First-principles data

Crystal, Space group, System, Method, Surface energy per unit area [J m⁻²]
Fe2C, Pnnm, (111) surface, r²SCAN, 2.04
Ag₁₆B₈Ga₇O₃₂Tl, P1, (101) slab, r²SCAN, 0.56